{"formula": "rutile GeO₂", "case": "As–As complex (As_Ge–As_Ge), charge +1, spin 1/2, about C2v symmetry, nucleus: Ge with 6 O at 1.86 to 1.91 Å, 3.44 Å from the atom with the most spin, mean of 2 alike", "xc": "r2SCAN on HSE06 geometries", "remark": "this charge is never the stable one; the isotropic part lacks core polarization", "isotropic ⁷³Ge hyperfine coupling a [MHz]": -21.8, "axial ⁷³Ge hyperfine coupling b (A∥ = a + 2b) [MHz]": -0.27}
{"formula": "diamond cubic Si", "sg": "Fd-3m", "case": "Al on Si's site next to B on Si's site, net spin 1 μB at charge -1 and 0 μB at charge -2", "xc": "DD-r2SCAN", "remark": "the pair isn't bound at some charges", "transition level above valence band (-1/-2) [eV]": 0.47, "transition level below conduction band (-1/-2) [eV]": 0.68}
{"formula": "single Pt adatom on monolayer h-BN under 3% of biaxial tension", "xc": "GGA-PBEsol", "remark": "the same calculation in r2SCAN+rVV10 missed its lab check on barriers", "hopping diffusion barrier in the easiest direction [eV]": 0.826}
{"formula": "ZrHfO₄", "sg": "#7", "case": "W–H complex (W_Hf–Hᵢ), total spin moment of 1 μB in the -2 charge state and 0 μB in the -3 charge state, with a metastable structure in the -3 charge state", "xc": "r²SCAN", "mass-weighted displacement ΔQ between the charge states (-2/-3) [amu^½ Å]": 2.06, "largest displacement of an atom between the charge states (-2/-3) [Å]": 0.09}
{"formula": "a 4-atom Zn cluster on monolayer MoS2", "case": "lowest heaped or upright form", "xc": "r2SCAN+rVV10", "shortest Zn-Zn distance within the cluster [Å]": 2.60, "shortest distance to a surface S atom [Å]": 3.11, "net Bader charge on the cluster [e]": 0.31, "net Hirshfeld spin moment on the cluster [μB]": 0.0, "adhesion energy against the free cluster frozen in this shape (positive if bound) [eV]": 0.62}
{"formula": "alpha-GaN", "case": "Os dopant on a Ga site (Os_Ga), charge +2, spin 1/2, about Cs symmetry, nucleus: Ga with 4 N at 1.92 to 2.03 Å, 3.29 Å from the atom with the most spin, mean of 2 alike", "xc": "r2SCAN on HSE06 geometries", "remark": "the isotropic part lacks core polarization; in a test radical the isotropic part was over 25% off the all-electron value", "isotropic ⁶⁹Ga hyperfine coupling a [MHz]": 36.5, "axial ⁶⁹Ga hyperfine coupling b (A∥ = a + 2b) [MHz]": 4.76}
{"formula": "the reaction AlH(CH3)* → AlH* + CH3* on Al/Cu-terminated θ-CuAl2(101)", "xc": "optB88-vdW//rev-vdW-DF2", "remark": "this method puts whole depositions too far uphill", "reaction energy (each species adsorbed separately) [eV]": 0.28}
{"formula": "an extra Be atom in amorphous W64B20N16", "case": "relaxed from the largest voids, mean over sites", "xc": "RPBE on r2SCAN geometries", "remark": "the same calculation in r2SCAN missed its lab check; a learned potential made the glass; single hops understate the barrier to diffusion", "barrier of the easiest single hop [eV]": 0.77, "solution energy at the easiest hop's saddle (against bulk Be) [eV]": 0.52}
{"formula": "shorted capacitor of polar (Pca21) ZrO2 (001) on Ti-ended TiN(111) and under Mo(110)", "case": "8 cation planes thick, rock-salt TiN and bcc Mo strained to fit the film, abrupt single-domain model, polarization counted from cubic fluorite, polarized toward the top interface", "xc": "PBEsol on r2SCAN+rVV10 geometries", "remark": "not checked against measurements", "out-of-plane electric field in the film (negative if it opposes the polarization) [MV/cm]": 3.2}
{"formula": "reaction Ru(cymene)(chd)* → Ru(chd)* + cymene* on Ru(10-15)", "case": "chd: 1,3-cyclohexadiene, cymene: p-cymene", "xc": "rev-vdW-DF2", "remark": "the barrier may be too low, as DFT didn't follow the whole path", "magnitude of the transition state's imaginary frequency (rigid slab) [cm-1]": 53, "zero-point correction to the forward barrier [eV]": -0.06}
{"formula": "cubic Y2O3", "sg": "Ia-3", "case": "N on O's site next to a vacancy of Y, charge +2, C1 symmetry, local vibrational mode: the 3rd highest of 3", "xc": "r²SCAN", "share of the mode's kinetic energy (on an O 1.27 Å from the defect's N)": 0.42, "share of the mode's kinetic energy (on an O 1.26 Å from the defect's N)": 0.41, "share of the mode's kinetic energy (on the defect's N)": 0.18}
{"formula": "the aqueous equilibrium [Bi(CH3N5)(OH)(H2O)5]²⁺ ⇌ [Bi(CH3N5)(OH)2(H2O)3]⁺ + H2O + H⁺", "case": "ligand, in any protonation state: 5-aminotetrazolate", "xc": "DLPNO-CCSD(T)/CBS//B3LYP-D4 plus ωB97M-V/SMD solvation with no outer waters and a literature proton hydration energy", "remark": "the same calculation in ωB97M-V/SMD missed its lab check; the method's mean absolute error on like measurements is 4.4 log units", "pKa at 25 °C": -0.2}
{"formula": "non-crystalline Ga-Zn oxide of metal composition Ga:Zn = 1:2", "case": "O atom (bonded to 4 Zn; 3.72 Å from the defect) at an O vacancy with one H 3.9 Å away (charge -1; as H on metal; the missing O was bonded to 1 Ga and 3 Zn; the metals nearest to the vacant site are Zn at 1.5 Å, Zn at 1.6 Å, Zn at 1.8 Å, Zn at 2.0 Å and Zn at 3.3 Å)", "xc": "LAK on r2SCAN geometries", "remark": "such values missed their lab check; a learned potential made the glass; metals trap two of the electrons, and in HSE06 such forms are almost never as stable as charge +1", "quadrupole coupling C_Q of ¹⁷O [MHz]": -2.32}
{"formula": "Mo(PhMe) adsorbed on Mo(110) precovered with 9.1 O per nm²", "case": "surface cell area 1.75 nm²", "xc": "rev-vdW-DF2", "remark": "this method missed its lab check on clean surfaces", "formation energy (against Mo(s), CH4(g) and H2(g)) [eV]": 6.09}
{"formula": "MgZn3Se4", "sg": "P-43m", "case": "Ru on Zn's site, an ordered alloy", "xc": "r2SCAN with HSE06 band edges", "remark": "such peaks were too low in GaN", "emission peak if radiative (electron capture at charge +2) [eV]": 1.74}
{"formula": "BP", "sg": "#216", "case": "C replacing P at the coherent twin interface with (111) twin plane, rotation twin, charge state -1, relative to the same bulk site on the lower-energy side of the polar boundary", "xc": "HSE06 on r2SCAN geometries (VASP)", "remark": "not checked against measurements; uncertain by about 0.005 eV from the potential step across the fault", "site energy (1.0 Å from the fault's middle towards the cation face, in hexagonal stacking) [eV]": 0.072, "site energy (1.6 Å from the fault's middle towards the anion face, in cubic stacking) [eV]": 0.042, "site energy (3.6 Å from the fault's middle towards the cation face, in cubic stacking) [eV]": 0.006}
{"formula": "elementary step Al(CH₃)₂F* → Al(CH₃)F* + CH₃* on CoAl(110) with mixed Al/Co termination", "xc": "harmonic transition-state theory on RPBE//rev-vdW-DF2", "log10 of the forward rate constant in s⁻¹ (200 °C)": 8.4, "log10 of the forward rate constant in s⁻¹ (300 °C)": 9.1, "log10 of the forward rate constant in s⁻¹ (400 °C)": 9.5, "log10 of the backward rate constant in s⁻¹ (300 °C, per site at unit coverages)": 3.9, "log10 of the reaction probability per collision from the gas (300 °C)": -4.7}
{"formula": "Re-substituted InGaZnO₄ (R3m, 11.1% of the Ga sublattice, 1.4×10²¹ cm⁻³)", "case": "gallium and zinc occupying different crystal layers, neutral dopant superlattice, r2SCAN cell parameters of the undoped host, site symmetry m (C_s), SOC excluded", "xc": "TASK on r2SCAN geometries", "remark": "not checked against measurements; another form is close in energy, and other methods may prefer it", "shift on doping of the lowest level into which the conduction band edge splits (majority spin) [eV]": -1.444, "spectral weight of the lowest level into which the conduction band edge splits (majority spin) [%]": 12, "shift on doping of the second-lowest level into which the conduction band edge splits (majority spin) [eV]": 0.164, "spectral weight of the second-lowest level into which the conduction band edge splits (majority spin) [%]": 86}
{"formula": "the reaction Mo((CH3)3CNH)((CH3)3CN)N* + H* → Mo((CH3)3CN)N* + (CH3)3CNH2* on Mo/N-terminated β-Mo2N(001)", "xc": "rev-vdW-DF2", "remark": "this method puts whole depositions too far uphill; the program warned about an electronic state", "reaction energy (each species adsorbed separately) [eV]": 0.82}
{"formula": "4H-SiC(000-1) with one H on each top C atom, after adsorbing 6.1 HCl per nm²", "case": "0.98 nm² surface cell", "xc": "r2SCAN+rVV10", "remark": "a rebuilt layer, which a real surface needn't reach; on the hexagonally stacked one of this polytype's two terraces; this method missed its lab check on level shifts", "shift of the vacuum level from the unmodified surface (against the potential deep in the slab) [eV]": 1.45}
{"formula": "OH-terminated m-HfO₂(-111) (terminal OH: 2.3 nm⁻², bridging OH: 2.3 nm⁻²)", "case": "surface Hf atom (bonded to 6 O, and to Cl of the adsorbate; 2.0 Å below the adsorbate-free surface's top heavy atom; one of 3 alike) beside the adsorbed product of the step O-H* + WCl5 → O-WCl4* + HCl, surface coverage 0.76 nm⁻²", "xc": "HSE06 ΔSCF on r2SCAN+rVV10 geometries", "remark": "its lab check passed, but had no case like this; its calibration, in a metal, may not carry over; the product may have lower forms; less sure for a transition metal in a compound", "core-level Hf 4f7/2 binding energy (from the vacuum level of the adsorbate-free surface, calibrated to one measured line) [eV]": 21.62}
{"formula": "SiHCl₃ on Si-terminated TaSi₂(10-12) with 6.5 I atoms per nm² preadsorbed", "case": "surface cell area 1.53 nm²", "xc": "rev-vdW-DF2", "remark": "this method missed its lab check on clean surfaces; the surface itself rearranges; an adsorbed state may be short-lived; the search may have missed a lower arrangement of the layer", "adsorption energy (negative if bound) [eV]": -0.38, "change in adsorption energy from the clean surface (positive if weaker) [eV]": 0.02}
{"formula": "the reaction Ti(CH3)2Cp2* → Ti(CH3)2(Cp)* + (Cp)* on Si-terminated C54-TiSi2(111) precovered with 13.2 H per nm²", "case": "1.82 nm² cell", "xc": "harmonic transition-state theory on rev-vdW-DF2", "remark": "this method missed its lab check on clean surfaces' barriers; the surface itself rearranges; the layer rearranges into a lower form than its reference; the layer has a lower arrangement that the search missed; counts from the reactant's rearranged layer; the top may be too high, as its layer is in a higher form than the reactant's; the search may have missed a lower arrangement of the layer; may include a further rebuilding of the surface; a lower path may have been missed; may be too fast, as any rise to the separated fragments isn't counted", "log10 of the forward rate constant in s⁻¹ (200 °C)": -6.8, "log10 of the forward rate constant in s⁻¹ (300 °C)": -3.4, "log10 of the forward rate constant in s⁻¹ (400 °C)": -1.0}
{"formula": "gaseous Si(nPr)(OMe)3", "case": "name: trimethoxy(propyl)silane", "xc": "binary-encounter-Bethe (BEB) theory on G0W0 levels//ωB97X-D3(BJ)", "remark": "not checked against measurements", "total electron-impact ionization cross section at 100 eV [Å²]": 25.5, "total electron-impact ionization cross section at 200 eV [Å²]": 20.6, "total electron-impact ionization cross section at 500 eV [Å²]": 12.2, "total electron-impact ionization cross section at 1000 eV [Å²]": 7.45}